Calculated properties

Within LDA on r2SCAN+rVV10 geometries, an isolated slab with 8 metal-atom layers built from bulk ferroelectric Pca21 ZrO2 in the (101) orientation (polar axis along c, uptake of 1 HCl per face per 37 Å² cell, face polarity as cut) (remark: not checked against measurements; the film left that phase as it relaxed, and what it became depends on the search; sensitive to the arrangement of H) is found to have a vacuum level step across the film (positive-polarization side minus negative-polarization side) of 0.81 eV. Within r2SCAN+rVV10, an isolated slab with 8 metal-atom layers built from bulk ferroelectric Pca21 HfO2 in the (101) orientation (P ∥ c, 1 × (O → NH) per face, 36 Å² cell) (remark: not checked against measurements; it may have no barrier to the lower form; sensitive to the arrangement of H; only metastable) is found to have a vacuum level step across the film (positive-polarization side minus negative-polarization side) of -1.87 eV and an IE shift vs. bare film (from bulk Ev, avg. of both faces) of -0.51 eV. Within r2SCAN on r2SCAN+rVV10 geometries, an isolated slab with 8 metal-atom layers built from bulk ferroelectric Pca21 Hf0.5Zr0.5O2 in the (011) orientation (polarization along the c axis, alternating Hf/Zr layers, coverage of 4 H2O per 37 Å² on each surface) (remark: not checked against measurements; some molecules are loosely bound and turn easily; sensitive to the arrangement of H) is found to have a vacuum level step across the film (positive-polarization side minus negative-polarization side) of -1.88 eV.